According to HSE06, the (110) face of ordered Mg0.75Hg0.25Te (space group P-43m, #215) (terminated by Mg2Te2 over MgHgTe2, from the bulk band edges) has an electron affinity of 4.03 eV.

According to HSE06, the (001) face of ordered MgSe0.8S0.2 (space group Immm, #71) (terminated by half a plane of MgSe over Se, from the bulk band edges) has an electron affinity of 2.90 eV.

According to r²SCAN, the (001) face of BaRuO4F (space group P-1, #2) (terminated by 2 O over Ru, from the bulk band edges) has an electron affinity of 4.95 eV.

According to HSE06, the (010) face of C2H7N4NaO2 (space group Pnma, #62) (terminated by 2 H over O and H, from the bulk band edges) has an electron affinity of 0.08 eV.

According to HSE06, the (001) surface of AgCuZnSiTe4 (space group I-4) (ending in Cu (out of AgCu) over 2 Te, from the bulk band edges) has an electron affinity of 3.88 eV.

At the HSE06 level, the (010) face of barium yttrium copper selenide BaYCuSe3 (space group Cmcm, #63) (terminated by Ba over 2 Se, from the bulk band edges) shows an electron affinity of 1.14 eV.

At the r²SCAN level, the (100) face of MgAlO(PO4) (space group P2_1/c, #14) (terminated by Mg over O, from the bulk band edges) shows an electron affinity of 1.69 eV.

According to HSE06, the (110) face of clinoenstatite (MgSiO3) (space group P2_1/c, #14) (terminated by 2 O over 2 Mg, from the bulk band edges) has an electron affinity of 2.03 eV.

According to r2SCAN+U, the (001) face of NiV2O6·4H2O (space group C2/c, #15) (terminated by H over O (out of VO2H2), O, VOH2 (out of VO2H2) and 2 O, from the bulk band edges) has an electron affinity of 4.69 eV.

At the HSE06 level, the (010) surface of KVO3 (space group Pbcm) (ending in O over K, from the bulk band edges) shows an electron affinity of 3.19 eV.

At the HSE06 level, the (110) face of lutetium titanium oxide Lu2Ti2O7 (space group C2/m, #12) (terminated by O over O and Lu, from the bulk band edges) shows an electron affinity of 2.75 eV.

At the r²SCAN level, the (102) face of Na2SrMg(PO4)2 (space group C2/c, #15) (terminated by Na (out of Na2SrMgO2) over O, O, O, P, NaSrMgO2 (out of Na2SrMgO2) and P, from the bulk band edges) shows an electron affinity of -1.20 eV.